Computed values

| compound | symmetry | case | functional | result |
|---|---|---|---|---|
| TiSi3C4 | P-4m2 | +2% biaxial strain in the (001) plane | PBEsol on HSE06 bands+SOC | electron mobility (directional average, 300 K) 1525 cm2/V·s; average electron mobility in the strained plane at 300 K 1961 cm2/V·s; Tr(μ_h)/3 at T = 300 K 129.1 cm2/V·s; average hole drift mobility in the plane of strain at 300 K 117.2 cm2/V·s; μ_h (300 K, perpendicular to the strained plane) 152.9 cm2/V·s |
| Al1 In1 O3 | #160 | - | PW91 | modulus of rigidity (Hill average) 85.92 GPa; Young's modulus (Voigt–Reuss–Hill average) 221.8 GPa; elastic modulus C11 277.6 GPa; elastic modulus C12 133.8 GPa; elastic modulus C13 116.5 GPa |